1. Al₅PAsSb₃ (Imm2), (100) slab, d_slab = 8.4 Å: PET-MAD-S 1.6 (machine-learned potential) surface energy 0.7 J/m2
2. Ba2FeWO6 (Fm-3m), Au substituting for Fe, 1 in 4: PBEsol (remark: doubtful) spin polarisation near the Fermi level -80.19 %